DyAgTe2 [P-421m] by hybrid DFT (HSE06) (remark: 4f levels left out) => calculated bandgap energy 1.44 eV